Calculated properties

* Ta3Mo, (100) film, about 9 Å thick ({110} on the underlying cubic axes), with V for the outermost Mo: HSE06 vacuum work function 4.92 eV
* TaNbWRu (F4̄3m, no. 216), (110) face, film thickness 6.7 Å: GGA-PBEsol vacuum work function 4.70 eV
* NbSiSb (P4/nmm), (101) surface, 13.3 Å film: vdW-DF-C09 vacuum work function 4.71 eV
* La₅Ir₂Zn₅, film, in (100) orientation,, ca. 12 Å thick, in the ordered crystal's own setting, outermost La sites occupied by Nd: GGA-PBEsol (remark: doubtful: the cells may differ in a second way, such as a distortion that only some of them made, so their differences needn't come from the stated change) vacuum work function 2.80 eV
* Ba₂Ga₃Si (P6̄m2, no. 187), (112̄0) face, film thickness 6.5 Å: HSE06 vacuum work function 3.09 eV
* Sr₂In₃Bi₂ (C2/m, no. 12), (100) face, film thickness 11.2 Å: GGA-PBEsol vacuum work function 3.66 eV
* TaRu₂Ge, film, in (100) orientation,, ca. 8 Å thick, in the ordered crystal's own setting, outermost Ru sites occupied by Os: GGA-PBEsol vacuum work function 4.67 eV
* RuCoNiAl, film, in (100) orientation,, approximately 7 Å thick: HSE12s (remark: doubtful) vacuum work function 4.16 eV
* Sc4Co2Cu (R-3m), (0001) surface, 14.1 Å film: r2SCAN+rVV10 vacuum work function 2.89 eV
* Ru2CoAg (P3m1), (11-20) surface, 4.0 Å film: GGA-PBEsol vacuum work function 4.37 eV
* YZr₂Ga (Cmcm, no. 63), (110) face, film thickness 12.5 Å: HSE12s vacuum work function 3.05 eV
* V4NiGa (Cmmm), (100) surface, 3.9 Å film: r2SCAN+rVV10 vacuum work function 4.50 eV